MACE-MPA-0 (machine-learned potential) predicts that CoRuCu intermetallic (space group P3m1, No. 156) has a K0 of 195 GPa. GGA-PBE predicts that ordered Hf₀.₅Zr₀.₅S₂ (space group I4̄m2, No. 119) has a K0 of 54 GPa. Experiment gives InN (Fm-3m) a bulk modulus of 163 GPa (rock-salt, high-pressure phase, zero-pressure value, energy-dispersive XRD). PW91 predicts that rock-salt InN has a K0 of 160 GPa. SevenNet-0 (machine-learned potential) predicts that Ti₃Al₃C₅ (titanium aluminum carbide) (space group P6₃/mmc, No. 194) has a K0 of 199 GPa. PET-OMAD-S (machine-learned potential) gives Al₄NPAs₂ (space group R3m, No. 160) a K0 of 86 GPa. MACE-MPA-0 (machine-learned potential) gives Bi₂CoFeO₆ (bismuth cobalt iron oxide) (space group R3, No. 146) a K0 of 73 GPa. PET-OMAD-S (machine-learned potential) gives AuCu₂I₃ (gold copper iodide) (space group P3m1, No. 156) a K0 of 46 GPa. optB88-vdW predicts that SnCuO2 (space group P4mm) has a K0 of 37 GPa. MACE-MPA-0+D3(BJ) (machine-learned potential) gives SnSi4C5 (space group P3m1) a K0 of 197 GPa. EAM (force field) predicts that Fe₂PtNi intermetallic (space group I4/mmm, No. 139) has a K0 of 173 GPa. PET-OMat-S (machine-learned potential) predicts that Fe2Co3Au3 (space group P4mm) has a K0 of 151 GPa. PBE+D3(BJ) gives ZrSSe (space group P3m1, No. 156) a K0 of 39 GPa. SevenNet-l3i5 (machine-learned potential) gives LaSi₂TaO₈ (space group I4̄m2, No. 119) a K0 of 172 GPa. GFN1-xTB (tight binding) predicts that ordered Sn₀.₅Si₁.₅GeC (space group Cm, No. 8) has a K0 of 112 GPa. PET-OMat-S (machine-learned potential) gives Ti₂TaCo₆Pt₃ intermetallic (space group Pmm2, No. 25) a K0 of 200 GPa. PET-OMat-S (machine-learned potential) gives FeCuBC (space group Amm2, No. 38) (remark: not the ground state) a K0 of 160 GPa.